DFT results

HSEsol run on (100)-oriented TiHf2Mg3N6 surface in C2/m, no. 12, 19.8 Å thick finished: calculated bandgap energy = 1.87 eV